Calculated properties

We ran DFT (PBEsol) on ordered Sn0.2Si0.8C (#156) (-0.75% biaxial strain in the (0001) plane) and found that its energy relative to the unstrained cell is 2.133 meV/atom and its mean in-plane stress, positive in tension is -3.938 GPa. When BiSbO4 (#65) (+1.6% uniaxial strain along [010]) is calculated with DFT (PBE), the energy relative to the unstrained cell is 2.096 meV/atom and the uniaxial stress, positive in tension is 3.055 GPa. When AlN (Fm-3m) (+1% uniaxial strain along [111]) is calculated with MEAM (force field), the energy relative to the unstrained cell is 1.616 meV/atom and the uniaxial stress, positive in tension is 6.025 GPa. When YAlO3 (#167) (-3.6% uniaxial strain along [0001], other dimensions held) is calculated with DFT (PBEsol), the energy relative to the unstrained cell is 16.70 meV/atom and the uniaxial stress, positive in tension is -14.91 GPa. We ran DFT (PBE) on CsRbFCl (P4mm) (+1.5% uniaxial strain along [110], other dimensions held) and found that its energy relative to the unstrained cell is 0.528 meV/atom and its uniaxial stress, positive in tension is 0.431 GPa. When tetragonal K2SnBr6 (-2.4% biaxial strain in the (001) plane) is calculated with PBE+D3, the energy relative to the unstrained cell is 2.354 meV/atom and the mean in-plane stress, positive in tension is -0.488 GPa. When GaAlN2 (P3m1) (-1% biaxial strain in the (0001) plane) is calculated with PET-MAD-S 1.6 (machine-learned potential), the energy relative to the unstrained cell is 3.023 meV/atom and the mean in-plane stress, positive in tension is -4.522 GPa. When ordered Ga0.2Al0.8As (#160) (+1.2% uniaxial strain along [0001]) is calculated with DFT (PBEsol), the energy relative to the unstrained cell is 1.256 meV/atom and the uniaxial stress, positive in tension is 1.499 GPa. We ran PET-MAD-S 1.6+D3(BJ) (machine-learned potential) on ordered Ge0.5Si0.5O2 (#65) (-2% biaxial strain in the (100) plane) and found that its energy relative to the unstrained cell is 15.80 meV/atom and its mean in-plane stress, positive in tension is -15.63 GPa. We ran MACE-MPA-0+D3(BJ) (machine-learned potential) on Cd2SSe (Cm) (+0.5% biaxial strain in the (100) plane) and found that its energy relative to the unstrained cell is 0.212 meV/atom and its mean in-plane stress, positive in tension is 0.254 GPa. We ran PET-OMat-S (machine-learned potential) on TiCrN2 (#164) (+1% biaxial strain in the (0001) plane) and found that its energy relative to the unstrained cell is 2.436 meV/atom and its mean in-plane stress, positive in tension is 4.216 GPa. We ran DFT (LDA) on MnCoPtNi (#47) (+1.5% biaxial strain in the (001) plane) (remark: doubtful) and found that its energy relative to the unstrained cell is 5.630 meV/atom and its mean in-plane stress, positive in tension is 5.323 GPa. When CoAgCu6 (#123) (-3% biaxial strain in the (001) plane, other dimensions held) is calculated with EAM (force field), the energy relative to the unstrained cell is 18.46 meV/atom and the mean in-plane stress, positive in tension is -8.495 GPa. We ran MACE-MPA-0 (machine-learned potential) on SrCu2O2 (#141) (+1.6% biaxial strain in the (001) plane, other dimensions held) and found that its energy relative to the unstrained cell is 3.119 meV/atom and its mean in-plane stress, positive in tension is 2.013 GPa. When an ultrathin sheet of CaH2O2 (+1.5% biaxial strain in its plane) is calculated with DFT (PBE), the energy relative to the unstrained cell is 1.520 meV/atom and the mean in-plane stress, positive in tension is 0.891 N/m. We ran MACE-MPA-0 (machine-learned potential) on ordered Sn0.5Si0.5O2 (#5) (+1% uniaxial strain along [010]) and found that its energy relative to the unstrained cell is 0.315 meV/atom and its uniaxial stress, positive in tension is 0.551 GPa. When HfTi3N4 (Cmmm) (+3% biaxial strain in the (100) plane) is calculated with GFN1-xTB (tight binding), the energy relative to the unstrained cell is 22.01 meV/atom and the mean in-plane stress, positive in tension is 11.10 GPa. We ran PET-OMat-S (machine-learned potential) on Fe6CoPt (#123) (+1% biaxial strain in the (001) plane) and found that its energy relative to the unstrained cell is 1.358 meV/atom and its mean in-plane stress, positive in tension is 1.730 GPa. We ran DFT (PBEsol) on 51R-SiC (R3m) (+1% biaxial strain in the (0001) plane) and found that its energy relative to the unstrained cell is 3.580 meV/atom and its mean in-plane stress, positive in tension is 5.734 GPa. We ran PET-MAD-S 1.6 (machine-learned potential) on CaY (#221) (-1% uniaxial strain along [110]) and found that its energy relative to the unstrained cell is 0.318 meV/atom and its uniaxial stress, positive in tension is -0.251 GPa. We ran DFT (PBEsol) on ZnAl2O4 spinel (+1.2% biaxial strain in the (001) plane) and found that its energy relative to the unstrained cell is 2.185 meV/atom and its mean in-plane stress, positive in tension is 3.225 GPa. We ran MEAM (force field) on Co6Pd (#12) (+1.2% biaxial strain in the (001) plane) and found that its energy relative to the unstrained cell is 3.888 meV/atom and its mean in-plane stress, positive in tension is 4.414 GPa. We ran PET-OMat-S (machine-learned potential) on LaYAl2O6 (#121) (+1.6% biaxial strain in the (001) plane) and found that its energy relative to the unstrained cell is 5.095 meV/atom and its mean in-plane stress, positive in tension is 4.612 GPa. When Ta3SiC4 (#215) (+3% uniaxial strain along [001], other dimensions held) is calculated with CHGNet 0.3.0 (machine-learned potential), the energy relative to the unstrained cell is 8.357 meV/atom and the uniaxial stress, positive in tension is 6.619 GPa. We ran r²SCAN+rVV10 on Fe2CoNi (P4/mmm) (-2.25% uniaxial strain along [100]) (remark: doubtful: it includes the strain energy of another functional's geometry) and found that its energy relative to the unstrained cell is 14.84 meV/atom. When vacancy-ordered double perovskite Cs2PtI6 (+0.8% biaxial strain in the (111) plane) is calculated with DFT (PBEsol), the energy relative to the unstrained cell is 0.344 meV/atom and the mean in-plane stress, positive in tension is 0.180 GPa. When Ti2IrPdSi4 (Pm) (+1.5% biaxial strain in the (001) plane) is calculated with MACE-MPA-0 (machine-learned potential), the energy relative to the unstrained cell is 3.173 meV/atom and the mean in-plane stress, positive in tension is 2.378 GPa. We ran DFT (PBE) on LaYO3 (#164) (+1.12% shear strain between [11-20] and [1-100]) and found that its energy relative to the unstrained cell is 0.215 meV/atom and its shear stress is 0.400 GPa. When MnNi3 (#123) (+1.6% uniaxial strain along [001], other dimensions held) is calculated with PET-OMat-S (machine-learned potential), the energy relative to the unstrained cell is 1.722 meV/atom and the uniaxial stress, positive in tension is 3.075 GPa. When ordered YSc0.5In0.5N2 (#12) (+2.4% uniaxial strain along [001]) is calculated with PET-MAD-S 1.6+D3(BJ) (machine-learned potential), the energy relative to the unstrained cell is 5.969 meV/atom and the uniaxial stress, positive in tension is 5.985 GPa. We ran PET-OMat-S (machine-learned potential) on CoMn (#166) (+2.4% shear strain between [11-20] and [0001]) and found that its energy relative to the unstrained cell is 2.372 meV/atom and its shear stress is 3.015 GPa. We ran MACE-MPA-0 (machine-learned potential) on defect chalcopyrite HgGa2S4 (#82) (+0.5% biaxial strain in the (001) plane) and found that its energy relative to the unstrained cell is 0.158 meV/atom and its mean in-plane stress, positive in tension is 0.209 GPa.